[DFT-PBEsol] In₂NP [P6̄m2, no. 187] (remark: doubtful: it includes the strain energy of another functional's geometry): formation energy = 0.61 eV per atom